Calculated properties

| crystal | symmetry | system | theory | remark | result |
|---|---|---|---|---|---|
| ThCr2Si2-type TbFe2Ge2 | - | (100) slab, film thickness 4.0 Å | PBEsol | - | density of states within about 0.2 eV of the Fermi level 1.653 states/eV per atom; spin polarisation near the Fermi level -69.38 %; largest spin moment on one atom 5.727 μB |
| NbRu5 intermetallic | Cmmm | (100) slab, film thickness 7.6 Å | r²SCAN+rVV10 | doubtful: the average over energy may be far from the value at the Fermi level itself, and can even change the other way | density of states within about 0.2 eV of the Fermi level 1.343 states/eV per atom |
| cerium silver silicide (CeAgSi2) | Cmcm | (001) slab, film thickness 4.1 Å | PBEsol | - | density of states within about 0.2 eV of the Fermi level 2.168 states/eV per atom; spin polarisation near the Fermi level 68.08 %; largest spin moment on one atom 0.531 μB |
| Pt3Pd | P63/mmc | - | HISS | - | density of states within about 0.2 eV of the Fermi level 1.065 states/eV per atom |
| IrNi5Zn4 intermetallic | P4/mmm | (101) slab, film thickness 5.2 Å | HSE06 | doubtful: the cells may differ in a second way, such as a distortion that only some of them made, so their differences needn't come from the stated change | density of states within about 0.2 eV of the Fermi level 0.522 states/eV per atom |
| Ni3CuAl2 intermetallic | Cmmm | (100) slab, film thickness 3.5 Å | LDA | - | density of states within about 0.2 eV of the Fermi level 0.740 states/eV per atom |
| VMo2 intermetallic | I4/mmm | (001) slab, film thickness 18.4 Å | LDA | - | density of states within about 0.2 eV of the Fermi level 1.031 states/eV per atom |
| LaPtBN | P4/nmm | (100) surface, 5.7 Å film | HSE06 | doubtful | density of states within about 0.2 eV of the Fermi level 0.245 states/eV per atom |
| Sc3RhGaAl2Sn2 | - | (010) thin film, ~12 Å slab cut parallel to {10-10} of the hexagonal parent structure, with Mg occupying the outermost Sc sites | r2SCAN | - | density of states within about 0.2 eV of the Fermi level 0.407 states/eV per atom |
| TaTcIrAl intermetallic | F-43m | (110) slab, film thickness 13.1 Å | r2SCAN | - | density of states within about 0.2 eV of the Fermi level 0.366 states/eV per atom |
| titanium iridium oxide (Ti2IrO5) | C2/m | (100) slab, film thickness 9.6 Å | PBEsol | - | density of states within about 0.2 eV of the Fermi level 0.282 states/eV per atom; largest spin moment on one atom 0.000 μB |
| Sc5Co4Pd | P4/mmm | (110) surface, 4.3 Å film | HSE06 | - | density of states within about 0.2 eV of the Fermi level 0.613 states/eV per atom |
| Sc2Pt5Zn | Pbam | (100) surface, 13.9 Å film | PBEsol | - | density of states within about 0.2 eV of the Fermi level 0.322 states/eV per atom |
| calcium nickel gallium carbide (Ca2Ni2GaC) | Immm | (100) slab, film thickness 4.0 Å | r²SCAN+rVV10 | - | density of states within about 0.2 eV of the Fermi level 1.075 states/eV per atom |
| Ta2W3Mo4 intermetallic | P-3m1 | (11-20) slab, film thickness 8.9 Å | SG4 | - | density of states within about 0.2 eV of the Fermi level 0.719 states/eV per atom |
| HfCuZn intermetallic | P-62m | (10-10) slab, film thickness 11.7 Å | BLYP | - | density of states within about 0.2 eV of the Fermi level 0.873 states/eV per atom |
| MgLaY intermetallic | I4mm | (100) slab, film thickness 9.4 Å | r2SCAN | - | density of states within about 0.2 eV of the Fermi level 1.054 states/eV per atom |
| LaY2Ni4Zn2 | C2/m | - | PBEsol | - | density of states within about 0.2 eV of the Fermi level 0.708 states/eV per atom; shear modulus (Hill average) 33.92 GPa; Young's modulus (Hill average) 91.24 GPa; Poisson's ratio (Hill average) 0.345; longitudinal speed of sound in a polycrystal 4.475 km/s; transverse speed of sound in a polycrystal 2.178 km/s |
| Nb3MoRu intermetallic | Cmcm | (110) slab, film thickness 8.7 Å | r2SCAN | - | density of states within about 0.2 eV of the Fermi level 0.735 states/eV per atom |
| Hf2Zn3 intermetallic | Cmcm | (001) slab, film thickness 6.3 Å | HSE06 | - | density of states within about 0.2 eV of the Fermi level 0.748 states/eV per atom |
| CaIrNiP2 | I-4m2 | (100) surface, 9.9 Å film | r2SCAN | - | density of states within about 0.2 eV of the Fermi level 0.481 states/eV per atom |
| Hf3CoGa3 intermetallic | C2/m | (001) slab, film thickness 12.4 Å | r2SCAN | - | density of states within about 0.2 eV of the Fermi level 0.727 states/eV per atom |
| CrIrNi intermetallic | - | (010) thin film, thickness ≈ 8 Å, indices referred to the ordered cell, V substituted for the outermost Cr | HISS | - | density of states within about 0.2 eV of the Fermi level 0.511 states/eV per atom |
| V3Ru2 intermetallic | P4/mmm | (110) slab, film thickness 4.2 Å | r2SCAN | - | density of states within about 0.2 eV of the Fermi level 1.196 states/eV per atom |
| Ca2Au2Cu | Immm | (100) surface, 4.2 Å film | PBEsol | doubtful | density of states within about 0.2 eV of the Fermi level 0.437 states/eV per atom |
| Y4RuCu3 | P4/mmm | (110) surface, 7.2 Å film | r2SCAN | - | density of states within about 0.2 eV of the Fermi level 0.764 states/eV per atom |
| V3W5 | P4/mmm | (110) surface, 4.4 Å film | r²SCAN+SOC | - | density of states within about 0.2 eV of the Fermi level 1.330 states/eV per atom |
| MnCo4Ni4 intermetallic | I4/mmm | - | r2SCAN | - | density of states within about 0.2 eV of the Fermi level 0.910 states/eV per atom; spin polarisation near the Fermi level -69.50 %; shear modulus (Hill average) 89.81 GPa; Young's modulus (Hill average) 234.2 GPa; elastic constant C11 347.0 GPa; elastic constant C12 70.58 GPa |
| Sr2Ca2Zn3 intermetallic | R-3m | (0001) slab, film thickness 8.8 Å | PBEsol | - | density of states within about 0.2 eV of the Fermi level 0.808 states/eV per atom |
| Pt7Ag5 | P2/m | (100) surface, 5.9 Å film | HSE12s | - | density of states within about 0.2 eV of the Fermi level 0.403 states/eV per atom |
| marcasite-type PtBi2 | - | (100) slab, film thickness 11.2 Å | r²SCAN+SOC | - | density of states within about 0.2 eV of the Fermi level 0.445 states/eV per atom |
| YCuIn | P-62m | - | LDA | doubtful | density of states within about 0.2 eV of the Fermi level 0.463 states/eV per atom |